## amorphous TeO2, reaction Te-O + HF → Te-F + H-O of one molecule with one Te-O bond, at one 1.89 Å bond picked for a low transition state, with the attacked Te bonded to 4 O, and the leaving O to 2 Te at an angle of 107° to the bond, in the product
r2SCAN+rVV10 results
remark: a learned potential made the glass
distance of the departing oxygen atom from the attacked tellurium atom: 3.44 Å
d(Te–F) between the attacked atom and the F from the molecule: 2.01 Å
distance between the attacking molecule's fluorine and the transferring hydrogen: 2.78 Å
distance between the leaving-group oxygen and the transferring hydrogen: 0.98 Å